Calculated properties

According to r2SCAN, Bi1 Ca2 Pd5 (I4mm, #107) has an energy of formation of -0.56 eV/atom.
According to r2SCAN, Ga1 Ir2 La1 Si1 (I4mm, #107) has an energy of formation of -1.00 eV/atom.